Within DFT (PBE), Ti$_{3}$Nb$_{2}$N$_{5}$ [#166] (-1.2% biaxial strain in the (10-10) plane) is found to have a perpendicular strain ε$_{⊥}$ along the (10$\bar{1}$0) normal of 0.932 %.

Within DFT (PBEsol), Nb2CN [R-3m] (+1% biaxial strain in the (10-10) plane) is found to have a perpendicular strain ε$_{⊥}$ along the (10$\bar{1}$0) normal of -0.641 %.

Within DFT (PBE), delafossite CuInO$_{2}$ [#166] (+1.6% biaxial strain in the (10-10) plane) is found to have a perpendicular strain ε$_{⊥}$ along the (10$\bar{1}$0) normal of -1.531 %.

Within DFT (PBEsol), CoNiSi$_{4}$ [#166] (+2% biaxial strain in the (10-10) plane) is found to have a perpendicular strain ε$_{⊥}$ along the (10$\bar{1}$0) normal of -1.589 %.

Within DFT (PBEsol), Cd$_{4}$SeTe$_{3}$ [#160] (+1% biaxial strain in the (10-10) plane) is found to have a perpendicular strain ε$_{⊥}$ along the (10$\bar{1}$0) normal of -1.022 %.

La2Au4CdGe [R-3m] (+1.6% biaxial strain in the (10-10) plane) was studied in DFT (PBEsol), where its perpendicular strain ε$_{⊥}$ along the (10$\bar{1}$0) normal equals -2.024 %.

Within DFT (PBE), NaLiSb2F12 [R-3m] (-0.8% biaxial strain in the (10-10) plane) is found to have a perpendicular strain ε$_{⊥}$ along the (10$\bar{1}$0) normal of 0.930 %.

YSc$_{4}$N$_{5}$ [#166] (-1.6% biaxial strain in the (10-10) plane) was studied in DFT (PBEsol), where its perpendicular strain ε$_{⊥}$ along the (10$\bar{1}$0) normal equals 0.821 %.

Within DFT (PBE), Mg4ZnO5 [R-3m] (+1.5% biaxial strain in the (10-10) plane) is found to have a perpendicular strain ε$_{⊥}$ along the (10$\bar{1}$0) normal of -0.787 %.

Within DFT (PBEsol), TaW$_{3}$C$_{2}$ [#194] (-0.75% biaxial strain in the (10-10) plane) is found to have a perpendicular strain ε$_{⊥}$ along the (10$\bar{1}$0) normal of 0.799 %.

Within DFT (PBEsol), La$_{2}$Au$_{4}$GaSb [#166] (-2.4% biaxial strain in the (10-10) plane) is found to have a perpendicular strain ε$_{⊥}$ along the (10$\bar{1}$0) normal of 4.920 %.

Within DFT (PBEsol), HfTiC [R3m] (+0.5% biaxial strain in the (10-10) plane) is found to have a perpendicular strain ε$_{⊥}$ along the (10$\bar{1}$0) normal of -0.270 %.

Ge9Si [R3m] (+1.5% biaxial strain in the (10-10) plane) was studied in DFT (PBE), where its perpendicular strain ε$_{⊥}$ along the (10$\bar{1}$0) normal equals -0.697 %.

Y$_{6}$ScInN$_{8}$ [#166] (-1% biaxial strain in the (10-10) plane) was studied in DFT (PBEsol), where its perpendicular strain ε$_{⊥}$ along the (10$\bar{1}$0) normal equals 0.571 %.

Within DFT (PBE), Na$_{2}$HCl [#166] (+1% biaxial strain in the (10-10) plane) is found to have a perpendicular strain ε$_{⊥}$ along the (10$\bar{1}$0) normal of -0.759 %.

Within DFT (PBEsol), Cs4HfZrI12 [R-3m] (+1% biaxial strain in the (10-10) plane) is found to have a perpendicular strain ε$_{⊥}$ along the (10$\bar{1}$0) normal of -0.649 %.